LaZnN (space group P4$_2$/mmc) was studied in MACE-MPA-0 (machine-learned potential), where its volume equals 17.8 Å³/atom.
Na$_2$Ag$_2$Br$_3$I (space group C2) was studied in GGA-PBEsol, where its static dielectric constant equals 5.4.
Sc$_2$SnN (space group R-3m) was studied in HSE (remark: doubtful: it includes the strain energy of another functional's geometry), where its formation energy equals -1.36 eV/atom.
Within LDA, LiGaSn$_2$O$_6$ (space group R3) is found to have a calculated smallest direct gap of 2.328 eV.
Within optB88-vdW, LiCdBiF$_6$ (space group P3) is found to have an electron effective mass of 1.06 m_e.
Within SevenNet-l3i5 (machine-learned potential), CaYZn (space group I4mm) is found to have a shear modulus (Hill average) of 15.52 GPa, a Young's modulus (Hill average) of 39.77 GPa, an elastic constant C11 of 54.94 GPa, an elastic constant C12 of 23.63 GPa, an elastic constant C13 of 20.41 GPa and an elastic constant C33 of 38.82 GPa.
CdZn$_5$S$_4$Se$_2$ (space group P3m1) (same cell size and shape as MgZn$_5$S$_4$Se$_2$) was studied in r²SCAN, where its mean distance to the nearest neighbour equals 2.360 Å and its mean distance from the Cd site to its 4 nearest neighbours equals 2.546 Å.
Within BEEF-vdW, Ti2NbAl9 (space group Fmmm) is found to have a bulk modulus of 115 GPa.